Formula, Space group, Case, Method, Remark, Result
Al5P4Sb, "I-4, No. 82", -, LDA, doubtful, mean electron mass 0.32 m_e
Mg2PbSe2S, "C2/m, No. 12", -, PBE0+SOC, -, calculated band gap 1.87 eV
SrAl4O7, C2/c, +2% uniaxial strain along [010], rigid-ion Morse (force field), -, "energy relative to the unstrained cell 2.182 meV/atom; uniaxial stress, positive in tension 2.834 GPa"
BSi2P, I-42d, -, HSE06, -, calculated smallest direct gap 0.972 eV